First-principles data

Compound; Theory; Remark; Transition-state I–H bond length for the bond being broken [angstrom]; Imaginary frequency of the transition state (magnitude, rigid slab) [cm-1]; net Bader charge of the adsorbate at the transition state [e]; ΔE_ZPE‡ for the forward reaction [eV]
the reaction HI* → H* + I* on Mo(110); rev-vdW-DF2; the saddle is mainly another motion than the bond's breaking; 1.74; 69; -0.10; -0.02